Simulation summary

PBEsol gives Ga3Sc2AlP6 in P31m, No. 157 (remark: doubtful) a directionally averaged hole effective mass (harmonic mean) of 0.369 m_e.
r2SCAN predicts that CsRbPdBr6 in F-43m, No. 216 (remark: doubtful) has a directionally averaged hole effective mass (harmonic mean) of 1.256 m_e.
PW91 gives BaSrHfTiO6 in F-43m, No. 216 (remark: doubtful) a directionally averaged hole effective mass (harmonic mean) of 1.209 m_e.
RPBE+U predicts that a 2D form of Cr2I3Br3 has a directionally averaged hole effective mass (harmonic mean) of 0.820 m_e and a maximum atom-resolved spin moment of 3.405 μB.